First-principles data

CH3 adsorbed on Si-terminated CoSi2(111) precovered with 2.7 Me-amd per nm² (1.49 nm² cell, Me-amd: N,N'-dimethylacetamidinate) was studied in RPBE//rev-vdW-DF2 (remark: the same calculation in rev-vdW-DF2 missed its lab check on clean surfaces; the layer has a lower arrangement that the search missed), where its adsorption energy (negative if bound) equals -1.88 eV.